Simulation summary

dissociation of adsorbed C2H5 to adsorbed CH3 and CH2 on Si-terminated HfSi(210) (lattice constants b < c < a) by rev-vdW-DF2 -> r‡(C–C), breaking bond 2.22 Å, magnitude of the imaginary vibrational wavenumber at the saddle point, slab kept rigid 495 cm-1, net Bader charge of the adsorbate at the transition state -1.14 e, ZPE correction to E_a,fwd -0.16 eV
Pbcn Hf0.5Zr0.5O2 (011) slab in vacuum (8 cation layers), indexed with a = 4.9 Å, b = 5.7 Å, c = 5.2 Å, alternating Hf/Zr layers, coverage of 3 H2O per 38 Å² surface cell on each side by r2SCAN+rVV10 (remark: not checked against measurements; sensitive to the arrangement of H) -> bulk-referenced out-of-plane strain between cation planes 7 and 8 (labeled from the higher-vacuum-level side) -0.2 %
bare (111)-oriented aluminum surface, ordered monolayer of the phosphonic acid C18H39O3P (R-PO(OH)2 → RPO3H* + ½ H2, R = octadecyl) by rev-vdW-DF2 (remark: not checked against measurements; a thicker slab binds a little more weakly; a small difference, which magnifies errors) -> incremental reaction energy per added molecule (3.63 → 4.15 nm⁻², negative if exothermic) -3.2 eV, incremental reaction energy per added molecule (4.15 → 4.84 nm⁻², negative if exothermic) -3.8 eV
m-zirconium(IV) oxide, point defect Cr(Zr), charge -1, spin 3/2, about C1 symmetry, nucleus: Zr with 7 O at 2.05 to 2.31 Å, 3.3 Å from the atom with the most spin by PBEsol on HSE06 geometries (remark: hardly checked against measurements for such a metal; the isotropic part lacks core polarization) -> ⁹¹Zr dipolar hyperfine term T (A∥ = a_iso + 2T) -0.37 MHz
MgCl2 (10-14) surface, ligand transfer Cl* + BBr3 → Br* + BClBr2, which hands Br to a top Mg atom (originally bonded to 5 Cl), lateral cell area of 1.56 nm² by ωB97M-V//r2SCAN+rVV10 (remark: r2SCAN+rVV10 missed its lab check on barriers; a lower path may exist; the saddle may be that of another motion) -> activation energy from the adsorbed state 1.37 eV, transition-state energy vs. reactants at infinite separation 0.62 eV, activation energy of the reverse reaction, measured from an intermediate 1.30 eV, overall barrier height with desorption, max(E_j − E_i) for state j after state i 1.37 eV
In-Ga-Zn oxide (amorphous, 2:1:3 metal atomic ratio), O atom (bonded to 2 In and 2 Zn; 3.72 Å from the defect) at an O vacancy holding one H (charge -1; as H on metal; the missing O was bonded to 1 In and 3 Zn; nearest metals Zn at 2.0 Å, Zn at 2.2 Å, In at 2.2 Å, Zn at 2.4 Å and Zn at 3.2 Å) by DFT (r2SCAN) (remark: not checked against measurements; a learned potential made the glass; it may ionize in a larger cell; metals trap two of the electrons, and in HSE06 such forms are almost never as stable as charge +1; without the cell's charged background, about 0.2 eV higher per unit of positive charge; with the core hole its sign may differ) -> initial-state chemical shift of the O 1s binding energy from its mean in the defect-free film -0.09 eV, O 1s binding energy shift in the initial-state approximation, relative to the same atom without the defect -0.25 eV
indium zinc oxide (amorphous, 5 In per 1 Zn), O atom (bonded to 3 In and 1 Zn; 2.40 Å from the defect) at interstitial H (charge +1; as a hydroxyl; nearest metals Zn at 2.3 Å, Zn at 2.3 Å, In at 2.5 Å, In at 2.6 Å and In at 2.7 Å) by DFT (r2SCAN) (remark: not checked against measurements; a learned potential made the glass; without the cell's charged background, about 0.2 eV higher per unit of positive charge; with the core hole its sign may differ) -> initial-state chemical shift of the O 1s binding energy from its mean in the defect-free film -0.11 eV, O 1s binding energy shift in the initial-state approximation, relative to the same atom without the defect 0.11 eV
ZnF2(110) plus one ZnF2 unit, ligand transfer F* + SiCl4 → Cl* + SiFCl3, which hands Cl to the added Zn atom (originally bonded to 5 F), lateral cell area of 1.65 nm² by ωB97M-V//r2SCAN+rVV10 (remark: not checked against measurements) -> E_ads before reaction (negative = bound) -0.73 eV, reaction energy to the adsorbed products, referenced to the separated reactants, excluding desorption -1.41 eV, overall reaction energy for the lowest-energy surface structure found, separated reactants to separated products -0.95 eV
Ru substituting for Al at the coincidence interface of Al3Sc(111) with Ru(0001), solute coverage 1 atom per 0.87 nm², 3:13 coincidence cell, 16.1° rotation, Ru strained 2.7% and 2.7% by DFT (r2SCAN) (remark: not checked against measurements; an idealized interface, with no sites tried inside the Ru) -> E_seg,min (from a substitutional site in bulk Al3Sc, negative if bound) 0.05 eV
clean Si(100)-p(2×2) with buckled dimers, one impact of a neutral 25 eV Ne atom, normal incidence, impact parameters 1.79 Å to top-layer Si and 0.84 Å to Si at depth 1.4 Å, slab at 0 K, depth measured from the topmost host atom, positive inward by r2SCAN molecular dynamics (remark: one trajectory, not a mean) -> change in potential energy ΔU at t = 0.8 fs 0.03 eV, change in potential energy ΔU at t = 5.1 fs 0.17 eV, change in potential energy ΔU at t = 9.3 fs 0.70 eV, change in potential energy ΔU at t = 13.6 fs 2.06 eV, change in potential energy ΔU at t = 18.1 fs 4.49 eV, change in potential energy ΔU at t = 22.9 fs 7.65 eV
amorphous SiO2 with 4.1 OH/nm², band of the Hf-N stretch of N bonded to two C and Hf (one mode per cell) at the reacting site after the step (O)2Hf(NEtMe)2* + H2O → (O)2Hf(NEtMe)(OH)* + HNEtMe (earlier: Hf(NEtMe)4 binds at O-H and loses NEtMe as HNEtMe, then the grafted group loses NEtMe as HNEtMe to another O-H), lateral cell size 1.5 nm² by r2SCAN+rVV10 (remark: one small patch, and a learned potential made the glass; the product may have lower forms) -> d_avg of the bonds involved in the stretching mode 1.998 Å, Cartesian interatomic force constant along the bond 20.4 eV/Å²
the reactant complex of the gas-phase addition W((CH3)3CN)2(N(CH3)2)2 + SiH2Cl2 → W(SiH2ClNC(CH3)3)((CH3)3CN)(N(CH3)2)2Cl, singlet by ωB97M-V//ωB97X-D3(BJ) (remark: not checked against measurements) -> enthalpy change from the free reactants at 298 K -24.4 kJ mol⁻¹
cleavage of SiH2I2* into SiH2I* and I* on the (100) face of Co/Si-terminated CoSi predosed with 2.6 acac per square nanometre, 1.56 nm² cell, acac: acetylacetonate by rev-vdW-DF2 (remark: not checked against measurements; it may split as it lands; the layer rearranges into a higher form than its reference, and a lower one may exist) -> reaction energy with each species adsorbed separately -0.01 eV
MgO [Fm-3m], Os on Mg's site, net spin 1 μB at charge +1 and 0 μB at charge 0 by DFT (r2SCAN) (remark: the carrier changes its orbital on the way; such barriers missed their lab check, and real ones can be far lower) -> E_b,n (classical, CC diagram, q = +1 before capture) 0.64 eV, Marcus activation energy for electron capture by the defect in charge state +1 0.65 eV, Marcus hole-capture barrier, q = 0 0.61 eV
β-Ga2O3 [C2/m], Si on Ga's site next to Zn on Ga's site, charge 0, at a 4-fold site of Ga, C1 symmetry, local vibrational mode: the 3rd highest of 4, mainly a stretch of O-Si by DFT (r2SCAN) (remark: its lab check passed, but had no case like this; may lie within the host's longitudinal optical band) -> harmonic vibrational frequency shift on substituting ³⁰Si for the defect's ²⁸Si -7.8 cm-1, harmonic isotopic shift on replacing ¹⁶O with ¹⁸O at a site 1.66 Å from the defect's Si -20.2 cm-1
[TeO(C2HO4)2(OH)3]⁻(aq), octahedral, singlet, ligand bound by 2 carboxyl O, protonated at carboxyl O ×2; ligand, in any protonation state: oxalate by B3LYP-D4/C-PCM with no outer waters -> distance from the most positive H to its bonded O atom 0.978 Å, vibrational zero-point energy 313.8 kJ mol⁻¹, coordination number of the Te center 6
Al0.25Ga0.75N capped with SiO2 on its polar surfaces, O atom (bonded to 1 Si at 1.63 Å and 2 Ga at 1.93 to 2.06 Å; 1.8 Å from the defect's centre; 0.6 Å into the amorphous SiO2 from the interface at the metal face (0001) of Al0.25Ga0.75N) at a Ga dangling bond (backed by three N) with added F (charge 0; at the interface at the metal face (0001) of Al0.25Ga0.75N) in a stack by hybrid DFT (HSE06) (remark: one small model of the interface; the passivant doesn't stay bonded at the defect; the defect has rebonded away from its first site) -> ground-state intrinsic atomic orbital (IAO) charge on the oxygen atom -0.80 e
rhombohedral lanthanum aluminium oxide [R-3c], point defect Ga(La) by G0W0 from r2SCAN + r2SCAN relaxation energies (remark: r2SCAN misplaces the host's 4f levels; the host's gap may be too narrow; not converged with the cell's size; not checked against measurements) -> (0/2-) CTL above the VBM 3.39 eV
the reaction Ru(CH2CHCHCH2)(PhEt)* → Ru(CH2CHCHCH2)* + PhEt* on Ru(0001), PhEt: ethylbenzene by harmonic transition-state theory on rev-vdW-DF2 (remark: this method missed its lab check on barriers; a bond is so stretched that an adsorbate may be little more than its pieces) -> log10(k_f/s⁻¹) at 200 °C 9.8, log10(k_f/s⁻¹) at 300 °C 10.2, log10(k_f/s⁻¹) at 400 °C 10.5
SiCl4* → SiCl3* + Cl* on Si-terminated Mo3Si(110) with 4.4 Cl nm⁻² preadsorbed, simulation cell of 1.35 nm² in the surface plane by harmonic transition-state theory on optB88-vdW//rev-vdW-DF2 (remark: the same calculation in rev-vdW-DF2 missed its lab check on clean surfaces' barriers; DFT didn't follow the whole path) -> log10(k_f/s⁻¹) at 200 °C 8.9, log10(k_f/s⁻¹) at 300 °C 9.5, log10(k_f/s⁻¹) at 400 °C 9.8, log₁₀(k_−1/s⁻¹), reverse step, per site with θ = 1 for each reacting adsorbate, T = 300 °C -1.3
the transition state of the gas-phase protolysis Ti(CH3)Cl3 + HCOOH → Ti(HCOO)Cl3 + CH4, singlet path by ωB97X-D3(BJ) -> length of the developing hydrogen–carbon bond 1.44 Å, Mayer bond order of the forming H-C bond 0.37
In-Ga-Zn oxide (amorphous, 2:3:1 metal atomic ratio), O atom (bonded to 2 Ga and 1 Zn at 1.84 to 1.94 Å), defect-free quenched configuration #3 by DFT (r2SCAN) (remark: such values missed their lab check; a learned potential made the glass) -> ¹⁷O quadrupole coupling C_Q (eQV_zz/h) 4.40 MHz, EFG asymmetry parameter η 0.84
H-transfer step from adsorbed CH3CH2C(O)CHCCCH to the Ir(100) surface, CH3CH2C(O)CHCCCH* → CH2CH2C(O)CHCCCH* + H* by r2SCAN+rVV10//rev-vdW-DF2 (remark: the same calculation in rev-vdW-DF2 missed its lab check) -> reaction barrier measured from the adsorbed reactant 0.33 eV
gallium zinc oxide (amorphous, 5 Ga per 1 Zn), O atom (bonded to 2 Ga and 1 Zn; 3.63 Å from the defect) at an O vacancy holding one H (charge +1; as H on metal; the missing O was bonded to 2 Ga and 1 Zn; nearest metals Ga at 1.7 Å, Zn at 2.0 Å, Ga at 2.5 Å, Ga at 2.8 Å and Ga at 3.2 Å) by DFT (r2SCAN) (remark: such values missed their lab check; a learned potential made the glass) -> ¹⁷O quadrupole coupling C_Q (eQV_zz/h) -4.33 MHz, EFG asymmetry parameter η 0.85